Calculated properties

We ran r2SCAN on the (100) surface of Ni2NbSn [Fm-3m] (ending in half a plane of Ni over NbSn) and found that its outer atoms move out from slab middle (Ni) is -0.50 Å.
When a vacant oxygen site (Vac$_\text{O}$) in tungstia [P2$_{1}$/c] (site multiplicity 4, Wyckoff letter e, coordinates 0.25 0.18 0.49) is calculated with r2SCAN with HSE06 band edges (remark: further charges may be stable), the transition level above valence band (+2/+1) is 3.02 eV, the transition level below conduction band (+2/+1) is 0.07 eV and the transition level below conduction band (+1/0) is 0.02 eV.
When In$_{2}$Ba$_{3}$F$_{12}$ [P4/mbm] is calculated with r2SCAN, the volume is 15 Å³ per atom.
We ran r2SCAN+rVV10 with HSE06 band edges on F on Te's site in MgCdZn2Te4 [I-42m] and found that its transition level above valence band (+1/-1) is 1.42 eV and its transition level below conduction band (+1/-1) is 0.82 eV.
We ran r2SCAN on a neutral vacant barium site (Vac$_\text{Ba}$) in Zn$_{2}$Ba$_{2}$As$_{2}$O [P6$_{3}$/mmc] (2a site (0, 0, 0), Ba-rich conditions) and found that its unrelaxed formation energy is 5.31 eV and its change of net moment is 0.0 μB.
When a neutral S vacancy in CsSnS3 [P-1] (site 2i at 0.17 0.61 0.61, S-rich) is calculated with r2SCAN+rVV10, the unrelaxed formation energy is 1.73 eV and the change of net moment is 0.0 μB.
When fluorine at the sulfur position (F$_\text{S}$) in InLaGeS$_{4}$ [P2$_{1}$] (position 2a, x/a = 0.01, y/b = 0.26, z/c = 0.78) is calculated with HSE06, the transition level above valence band (+1/-1) is 0.97 eV and the transition level below conduction band (+1/-1) is 1.20 eV.
When carbon at the oxygen position (C$_\text{O}$) in tin(II) oxide [Pmn2$_{1}$] is calculated with r2SCAN+rVV10 with HSE06 band edges, the zero phonon line (electron capture at charge 0) is 1.41 eV, the relaxation energy (electron capture at charge 0) is 0.32 eV, the mean phonon energy (electron capture at charge 0) is 45 meV, the lower bound on the Huang Rhys factor (electron capture at charge 0) is 7.2, the classical barrier to nonradiative capture (electron capture at charge 0) is 0.91 eV and the emission peak if radiative (electron capture at charge 0) is 1.09 eV.
When a vacant calcium site (Vac$_\text{Ca}$) in tricalcium tungstate [R$\bar{3}$] (in the growth limit that most favours this defect) is calculated with r2SCAN with HSE06 band edges, the formation energy with Fermi level in mid gap is 2.00 eV.
When α-hafnium oxyphosphate(001) surface (terminated by HfO$_{3}$ over OP) is calculated with r2SCAN, the empty surface states below conduction bottom is 0.58 eV and the tensile surface stress averaged over directions is 1.0 N/m.
We ran HSE06 on a scandium–tin defect pair (Sc$_\text{Hf}$–Sn$_\text{Hf}$) in m-hafnium(IV) oxide (remark: the host may rearrange around Sc_Hf(+1)) and found that its binding energy (positive if they attract) (Sc_Hf(+1) + Sn_Hf(+1) → Sc_Hf–Sn_Hf(+2)) is -0.02 eV.
We ran r2SCAN with HSE06 band edges on titanium at the niobium position (Ti$_\text{Nb}$) in trilithium niobate [P2/c] (remark: further charges may be stable) and found that its transition level above valence band (0/-1) is 1.37 eV and its transition level below conduction band (0/-1) is 4.11 eV.
When antisite magnesium on the silicon sublattice (Mg$_\text{Si}$) in wurtzite-stannite MgCu$_{2}$SiSe$_{4}$ (in the growth limit that most favours this defect) is calculated with r2SCAN with HSE06 band edges, the formation energy with Fermi level in mid gap is 1.12 eV.
We ran r2SCAN with HSE06 band edges on a germanium self-interstitial (Ge$_\text{i}$) in GeS$_{2}$O$_{6}$ [P2$_{1}$/c] (in the growth limit that most favours this defect) (remark: further charges may be stable) and found that its formation energy with Fermi level in mid gap is 3.72 eV.
When BeZnSe$_{2}$(112) surface [P$\bar{4}$m2] (terminated by Se over ZnBe) is calculated with r2SCAN, the outer atoms move out from slab middle (Se) is 0.13 Å.
When indium at the cadmium position (In$_\text{Cd}$) in CdCON$_{2}$H$_{4}$Cl$_{2}$ [P$\bar{1}$] (atomic chemical potentials pinned by the products of host decomposition) is calculated with r2SCAN+rVV10 with HSE06 band edges (remark: further charges may be stable), the formation energy with Fermi level in mid gap is 0.72 eV.